Calculated properties

## Ag2MnGeTe4 (space group I-42m)
DFT (r2SCAN) results
maximum local magnetic moment: 4.39 μB
saturation magnetic polarisation J$_{s}$: 0.00 T
energy gain of the FM state over the most stable alternative spin configuration: -13 meV per magnetic atom

## orthorhombic Mg$_{16}$NS$_{15}$ (space group Fmm2, No. 42)
r2SCANh results
remark: the magnetic order is undecided
maximum local magnetic moment: 0.65 μB
saturation magnetic polarisation J$_{s}$: 0.00 T
energy gain of the FM state over the most stable alternative spin configuration: 0.0 meV per magnetic atom

## Fe7Co4Ga (space group Cmmm)
DFT (r2SCAN) results
maximum local magnetic moment: 2.97 μB
saturation magnetic polarisation J$_{s}$: 2.14 T
absolute DOS spin polarization at E$_{F}$: 19 %
energy gain of the FM state over the most stable alternative spin configuration: 146 meV per magnetic atom

## tetragonal VZnAl$_{2}$ (space group I4/mmm, No. 139)
DFT (r2SCAN) results
maximum local magnetic moment: 1.24 μB
saturation magnetic polarisation J$_{s}$: 0.00 T
absolute DOS spin polarization at E$_{F}$: 0.00 %
energy gain of the FM state over the most stable alternative spin configuration: -6 meV per magnetic atom

## Ca3NdMn4O12 (space group Pm)
DFT (r2SCAN) results
remark: 4f moments left out
maximum local magnetic moment: 2.73 μB
saturation magnetic polarisation J$_{s}$: 0.71 T
absolute DOS spin polarization at E$_{F}$: 100 %
energy gain of the FM state over the most stable alternative spin configuration: 6 meV per magnetic atom

## orthorhombic FeVTe$_{2}$ (space group Pmna, No. 53)
r2SCAN+rVV10 results
remark: the magnetic order is undecided
maximum local magnetic moment: 2.89 μB
saturation magnetic polarisation J$_{s}$: 0.00 T
absolute DOS spin polarization at E$_{F}$: 0.00 %

## FeSn4 (space group Cmme)
DFT (r2SCAN) results
maximum local magnetic moment: 2.74 μB
saturation magnetic polarisation J$_{s}$: 0.00 T
absolute DOS spin polarization at E$_{F}$: 0.00 %
energy gain of the FM state over the most stable alternative spin configuration: -31 meV per magnetic atom

## cubic Ti$_{2}$TcCo (space group Fm$\bar{3}$m, No. 225)
DFT (r2SCAN) results
maximum local magnetic moment: 1.01 μB
saturation magnetic polarisation J$_{s}$: 0.00 T
absolute DOS spin polarization at E$_{F}$: 0.00 %
energy gain of the FM state over the most stable alternative spin configuration: -28 meV per magnetic atom

## tetragonal CeNbO$_{4}$ (space group I4$_{1}$/a, No. 88)
DFT (r2SCAN) results
remark: the magnetic order is undecided
maximum local magnetic moment: 0.94 μB
saturation magnetic polarisation J$_{s}$: 0.14 T
energy gain of the FM state over the most stable alternative spin configuration: 0.0 meV per magnetic atom

## Ni5Pd3 (space group P4/mmm)
DFT (r2SCAN) results
remark: the magnetic order is undecided
maximum local magnetic moment: 0.89 μB
saturation magnetic polarisation J$_{s}$: 0.53 T
absolute DOS spin polarization at E$_{F}$: 69 %
energy gain of the FM state over the most stable alternative spin configuration: 2 meV per magnetic atom

## rhombohedral Ba$_{2}$Co$_{3}$O$_{8}$ (space group R$\bar{3}$m, No. 166)
DFT (r2SCAN) results
maximum local magnetic moment: 0.76 μB
saturation magnetic polarisation J$_{s}$: 0.00 T
energy gain of the FM state over the most stable alternative spin configuration: -1 meV per magnetic atom

## hexagonal Zr$_{6}$NiGa$_{2}$ (space group P$\bar{6}$2m, No. 189)
r2SCAN+rVV10 results
remark: the magnetic order is undecided
maximum local magnetic moment: 0.04 μB
saturation magnetic polarisation J$_{s}$: 0.04 T
absolute DOS spin polarization at E$_{F}$: 17 %
energy gain of the FM state over the most stable alternative spin configuration: 0.0 meV per magnetic atom